Task: estimate the DFT (r2SCAN) result for Ta2 V1 W5 [I4/mmm].
Answer: worst-axis ρ0λ 8.56 ×10⁻¹⁶ Ω m²

Q: What does DFT (r2SCAN) give for YZr2In [P4/mmm]?
A: The worst-axis ρ0λ is 21.0 ×10⁻¹⁶ Ω m².

Q: What does DFT (r2SCAN) give for Cu3Ag [Cmcm]?
A: The worst-axis ρ0λ is 8.66 ×10⁻¹⁶ Ω m².

Task: estimate the DFT (r2SCAN) result for Sr4Ca3Pd2 [C2/m].
Answer: worst-axis ρ0λ 77.4 ×10⁻¹⁶ Ω m²

Task: estimate the DFT (r2SCAN) result for CaPt2Zn9 [I41/amd].
Answer: worst-axis ρ0λ 16.8 ×10⁻¹⁶ Ω m²

Q: What does DFT (r2SCAN) give for Cu1 In3 Mg12 [P4/mmm]?
A: The worst-axis ρ0λ is 14.8 ×10⁻¹⁶ Ω m².

Task: estimate the DFT (r2SCAN) result for Hf2Pt9Ge [P4/mmm].
Answer: worst-axis ρ0λ 63.0 ×10⁻¹⁶ Ω m²

Q: What does DFT (r2SCAN) give for ordered Zr₀.₅Ti₀.₅Ag₂ [P4/mmm]?
A: The worst-axis ρ0λ is 46.8 ×10⁻¹⁶ Ω m² and the degree of transport spin polarisation is -7 %.

Q: What does DFT (r2SCAN) give for Hf2 Ni9 Zr1 [P4/mmm]?
A: The worst-axis ρ0λ is 57.6 ×10⁻¹⁶ Ω m².

Q: What does DFT (r2SCAN) give for Al2 C1 Co2 La2 [C2/m]?
A: The worst-axis ρ0λ is 47.4 ×10⁻¹⁶ Ω m².

Task: estimate the DFT (r2SCAN) result for Sc4PdPt2Ag [R-3m].
Answer: worst-axis ρ0λ 12.3 ×10⁻¹⁶ Ω m²

Q: What does DFT (r2SCAN) give for CaNiZn11 [C2/m]?
A: The worst-axis ρ0λ is 13.7 ×10⁻¹⁶ Ω m².

Task: estimate the DFT (r2SCAN) result for Au4 Ca2 La1 Sr1 [R3̄m].
Answer: worst-axis ρ0λ 15.7 ×10⁻¹⁶ Ω m²

Task: estimate the DFT (r2SCAN) result for InTiSe2 [P-6m2].
Answer: worst-axis ρ0λ 48.8 ×10⁻¹⁶ Ω m² and degree of transport spin polarisation -24 %

Task: estimate the DFT (r2SCAN) result for CrCoAs [Pnma].
Answer: worst-axis ρ0λ 45.3 ×10⁻¹⁶ Ω m² and degree of transport spin polarisation 100 %

Q: What does DFT (r2SCAN) give for Ca2 Ga1 Pt7 Si3 [I4̄m2]?
A: The worst-axis ρ0λ is 105 ×10⁻¹⁶ Ω m².

Task: estimate the DFT (r2SCAN) result for Ir6 Ni1 Rh1 [P4/mmm].
Answer: worst-axis ρ0λ 10.5 ×10⁻¹⁶ Ω m²

Q: What does DFT (r2SCAN) give for Au3 Cs2 Tl1 [Pmma]?
A: The worst-axis ρ0λ is 394 ×10⁻¹⁶ Ω m².

Q: What does DFT (r2SCAN) give for Fe3 Ge2 Ti2 [R3m]?
A: The worst-axis ρ0λ is 74.3 ×10⁻¹⁶ Ω m² and the degree of transport spin polarisation is -54 %.

Q: What does DFT (r2SCAN) give for C3 Cr2 La1 Y1 [Cm]?
A: The worst-axis ρ0λ is 60.5 ×10⁻¹⁶ Ω m².

Q: What does DFT (r2SCAN) give for Sr2Pd2Ga [Immm]?
A: The worst-axis ρ0λ is 66.7 ×10⁻¹⁶ Ω m².

Task: estimate the DFT (r2SCAN) result for Zn5In [Cmmm].
Answer: worst-axis ρ0λ 6.68 ×10⁻¹⁶ Ω m²

Task: estimate the DFT (r2SCAN) result for Mo3 V8 [C2/m].
Answer: worst-axis ρ0λ 8.04 ×10⁻¹⁶ Ω m²

Q: What does DFT (r2SCAN) give for C1 La1 Mn1 [P1̄]?
A: The worst-axis ρ0λ is 162 ×10⁻¹⁶ Ω m².

Task: estimate the DFT (r2SCAN) result for ZnAlB [P-3m1].
Answer: worst-axis ρ0λ 18.1 ×10⁻¹⁶ Ω m²

Task: estimate the DFT (r2SCAN) result for Ag2 Pd3 Y2 [C2/m].
Answer: worst-axis ρ0λ 20.2 ×10⁻¹⁶ Ω m²

Q: What does DFT (r2SCAN) give for Ca2 In1 Rh2 Sn3 [Cm]?
A: The worst-axis ρ0λ is 21.6 ×10⁻¹⁶ Ω m².

Q: What does DFT (r2SCAN) give for La3Ni2RhSn3 [P-62m]?
A: The worst-axis ρ0λ is 39.3 ×10⁻¹⁶ Ω m².

Task: estimate the DFT (r2SCAN) result for SrScZrPt2 [I-4m2].
Answer: worst-axis ρ0λ 20.6 ×10⁻¹⁶ Ω m²

Task: estimate the r2SCAN+rVV10 result for Ca2Sn2As3 [C2/m].
Answer: worst-axis ρ0λ 119 ×10⁻¹⁶ Ω m²

Q: What does DFT (r2SCAN) give for MoSi2-type HfPd₂?
A: The worst-axis ρ0λ is 15.2 ×10⁻¹⁶ Ω m².

Q: What does DFT (r2SCAN) give for Cu2 Si2 Y1 [P4/nmm]?
A: The worst-axis ρ0λ is 18.4 ×10⁻¹⁶ Ω m².